First-principles data

## InGaZnO4 (amorphous), O atom (bonded to 2 In and 1 Ga; 2.69 Å from the defect) at an O vacancy holding one H (charge -1; as H on metal; the missing O was bonded to 1 In, 1 Ga and 1 Zn; nearest metals Ga at 1.4 Å, In at 1.7 Å, Zn at 2.2 Å, Zn at 3.3 Å and In at 3.5 Å)
DFT-r2SCAN results
remark: not checked against measurements; a learned potential made the glass; metals trap two of the electrons, and in HSE06 such forms are almost never as stable as charge +1; without the cell's charged background, about 0.2 eV higher per unit of positive charge; with the core hole its sign may differ
initial-state O 1s binding-energy shift (relative to its element's mean in the defect-free film): -0.02 eV
initial-state O 1s binding-energy shift (relative to the same atom without the defect): 0.13 eV